Calculations on CoF12Os2 (space group P-1, no. 2) with r2SCAN+U+rVV10 yield an electron effective mass in a direction tilted 11 degrees from the a axis of 12 m_0 and an electron effective mass me* (17° off the b-axis) of 22 m_0.